{"formula": "lanthanum cobalt arsenide LaCoAs", "sg": "I41md", "xc": "HSE06", "shear modulus (VRH average) [GPa]": 57.02, "E_VRH [GPa]": 140.1, "C11 [GPa]": 153.7, "C12 [GPa]": 47.41, "C13 [GPa]": 46.25, "C33 [GPa]": 189.9}
{"formula": "intermetallic LaIr", "sg": "R-3m", "xc": "r²SCAN", "remark": "doubtful: the average over energy may be far from the value at the Fermi level itself, and can even change the other way", "electronic density of states near the Fermi level (within about 0.2 eV) [states/eV per atom]": 0.749}
{"formula": "tantalum phosphide Ta2P3", "sg": "P-6m2", "case": "in the Mo2P3 lattice", "xc": "HSE06", "lowest optical phonon frequency at Γ (imaginary shown as negative) [cm^-1]": 118.9}
{"formula": "rubidium yttrium bismuth sulfide Rb2YBiS4", "sg": "P2/m", "case": "under 4 GPa pressure", "xc": "PET-OMat-S (machine-learned potential)", "mean atomic volume [Å³/atom]": 26}
{"formula": "ZrNbSn", "sg": "I4/mmm", "case": "+1% biaxial strain in the (110) plane", "xc": "WC", "electronic density of states near the Fermi level (within about 0.2 eV) [states/eV per atom]": 0.597}
{"formula": "nickel zinc telluride NiZnTe", "sg": "F-43m", "xc": "MACE-MPA-0 (machine-learned potential)", "formation energy from the elements [eV per atom]": -0.2}
{"formula": "Pb2SnSeS2", "sg": "C2/c", "xc": "MACE-MPA-0 (machine-learned potential)", "mean atomic volume [Å³/atom]": 28}
{"formula": "intermetallic Mo4IrRh3", "sg": "I4/mmm", "xc": "revTPSS", "remark": "doubtful: it includes the strain energy of another functional's geometry", "mixing energy relative to MoIr and MoRh in the P4/mmm structure [meV atom⁻¹]": -3.362}
{"formula": "GaAl3N2Bi2", "sg": "Cmm2", "case": "in the GaAl3N2Sb2 lattice", "xc": "HSE06", "lowest optical phonon frequency at Γ (imaginary shown as negative) [cm^-1]": -101.3}
{"formula": "barium strontium calcium germanide BaSrCa2Ge2", "sg": "Pmn21", "xc": "PBEsol", "bulk modulus K [GPa]": 34}
{"formula": "hexagonal perovskite Ba5Ta4O15", "case": "+1.6% axial strain along [1-100] at fixed cross-section", "xc": "PET-OMat-S (machine-learned potential)", "E(ε) − E(0) [meV atom⁻¹]": 2.555, "uniaxial stress (tension positive) [GPa]": 3.330}
{"formula": "intermetallic PdAu4In", "sg": "P-1", "xc": "r²SCAN", "electronic density of states near the Fermi level (within about 0.4 eV) [states/eV per atom]": 0.312}
{"formula": "AlB2N3", "sg": "I-4m2", "xc": "PBEsol+D3(BJ)", "mean atomic volume [Å³/atom]": 7}
{"formula": "tantalum niobium silicide Ta2NbSi", "sg": "Ama2", "case": "under biaxial strain of +1% in the (010) plane", "xc": "r²SCAN", "electronic density of states near the Fermi level (within about 0.2 eV) [states/eV per atom]": 0.983, "E(ε) − E(0) [meV atom⁻¹]": 2.662, "mean biaxial stress (tension positive) [GPa]": 2.904}
{"formula": "beryllium peroxide", "sg": "Pa-3", "xc": "PBEsol", "total (electronic + ionic) dielectric constant": 13}
{"formula": "AlBN2", "sg": "P-4m2", "case": "-4.5% axial strain along [100] at fixed cross-section", "xc": "PBEsol", "E(ε) − E(0) [meV atom⁻¹]": 32.56, "uniaxial stress (tension positive) [GPa]": -30.20}